First-principles data

orthorhombic RuIr2 (Cmcm) by MACE-MPA-0 (machine-learned potential) -> atomic volume 14 A^3/atom
Li3Tl2Br5 (C2/m), -0.5% biaxial strain in the (001) plane by DD-r2SCANH+SOC -> computed minimum direct band gap 5.000 eV
monoclinic Rb2BaSn2Te4 (C2/m) by hybrid DFT (HSE06) (remark: without LO-TO splitting) -> highest phonon wavenumber at q = 0 (without LO–TO splitting) 163 cm⁻¹
rhombohedral Pb3Sn2SeTe4 (R-3m) by DFT (r2SCAN) -> atomic volume 33 A^3/atom
trigonal Al3PAs2 (P3m1), -1% [1-100] uniaxial strain by DFT (r2SCAN) (remark: without LO-TO splitting) -> highest phonon wavenumber at q = 0 (without LO–TO splitting) 437 cm⁻¹
triclinic ordered HfSe2Br1.5Cl0.5 (P1) by RS-DDH -> computed band gap Eg 2.7 eV
27R-SiC, -1% [0001] uniaxial strain by DFT (r2SCAN) -> average lateral strain 0.085 %
cubic In4N3P (P-43m) by PET-OMAD-S (machine-learned potential) -> average lattice thermal conductivity at 300 K 28.11 W/m-K, isotopically pure lattice thermal conductivity κ_pure at 300 K, averaged over x, y and z 28.19 W/m-K
orthorhombic B2NP (Pmn21) by DFT (LDA) -> hole conductivity effective mass (directional harmonic mean) 0.379 m_0
HfSH2 (R3m) by DFT-PBEsol -> computed band gap Eg 0.2 eV
orthorhombic BeCdSe2 (Pna21) by DFT (r2SCAN) -> hole conductivity effective mass (directional harmonic mean) 0.423 m_0, highest Γ-point phonon frequency of the simulation cell 500.1 cm⁻¹
tetragonal PdNiCuSi (I-4m2), same cell size and shape as PdNiCuGa by TPSS -> magnetic moment 0.0 Bohr magnetons per atom
cubic Ru2CuAl (Fm-3m) by OFR2 -> average DOS within approximately ±0.2 eV of the Fermi level 1.204 states/eV per atom, mean Fermi speed 3.590 10⁵ m/s
tetragonal PbTiO3 (P4mm), +1% equibiaxial strain in (100) by DFT (r2SCAN) -> energy relative to the unstrained structure 1.079 meV/atom, average in-plane normal stress (+ tensile, − compressive) 1.278 GPa
Pt3TeS5 (Cm) by vdW-DF-C09 -> atomic volume 19 A^3/atom
orthorhombic NbW2CN2 (Amm2) by PET-OMAD-S (machine-learned potential) -> Hill shear modulus 183.7 GPa, Young's modulus E in the Hill approximation 467.5 GPa, Voigt-Reuss-Hill Poisson ratio ν_VRH 0.272, longitudinal wave speed cL in a polycrystal 6.636 km s⁻¹, polycrystalline shear wave velocity 3.712 km s⁻¹, Debye temperature from elastic wave velocities 563.8 K
trigonal Zr2SnS3Se3 (P3m1) by optB88-vdW -> computed band gap Eg 0.2 eV
GaNbO4 (P2/c) by optPBE-vdW -> computed band gap Eg 3.0 eV
tetragonal ordered Cs1.5K0.5S (P-4m2) by DFT (r2SCAN) -> E_f -1.2 eV per atom
trigonal Pb5ZnSe2Te4 (P3m1) by PET-OMAD-S (machine-learned potential) -> atomic volume 39 A^3/atom
rhombohedral ordered ZnS0.4Se0.4Te0.2 (R3m) by MACE-MPA-0 (machine-learned potential) -> bulk modulus B 55 GPa
tetragonal Ag2CuAsTe4 (I-4), +2% biaxial strain in (110), no Poisson relaxation by r2SCAN+D3(BJ)-ATM+SOC -> average DOS within approximately ±0.2 eV of the Fermi level 0.236 states/eV per atom
tetragonal K2TlVSe4 (I-42m), -2% [001] uniaxial strain by hybrid DFT (HSE06) -> computed minimum direct band gap 2.256 eV, energy relative to the unstrained structure 2.005 meV/atom, uniaxial stress (tension positive) -1.042 GPa
Mg4GeTe3S2 (Cm) by DFT-PBEsol -> frequency of the lowest Γ-point optical mode (negative values denote imaginary frequencies) -84.45 cm⁻¹
cubic Hf4BN3 (Pm-3m) by DFT (r2SCAN) (remark: without LO-TO splitting) -> highest phonon wavenumber at q = 0 (without LO–TO splitting) 617 cm⁻¹
TaNbRu4Rh2 (P4/mmm) by DFT (r2SCAN) -> E_f -0.3 eV per atom
rhombohedral B7NAs6 (R3) by AK13 -> effective mass of electrons 0.35 m_0
W3MoSe8 (P-6m2), +2.4% biaxial strain in the (0001) plane, other dimensions held by GFN1-xTB (tight binding) (remark: doubtful: it relaxed to a cell whose proportions differ from the given one's by over 8%; without LO-TO splitting) -> highest phonon wavenumber at q = 0 (without LO–TO splitting) 299 cm⁻¹
tetragonal AlP (P42/mnm) by DFT (LDA) -> atomic volume 21 A^3/atom
Al3In2As5 (Imm2) by DFT-PBEsol -> E_f -0.3 eV per atom
rhombohedral MgAgI3 (R-3) by r2SCAN+D3(BJ) -> frequency of the lowest Γ-point optical mode (negative values denote imaginary frequencies) 22.26 cm⁻¹, orientationally averaged electronic relative permittivity εr,∞ 4.411, polarization-averaged long-wavelength refractive index 2.100, birefringence n∥ − n⊥ relative to the optic axis -0.193
GeSnO3 (R-3) by DFT-PBEsol -> atomic volume 16 A^3/atom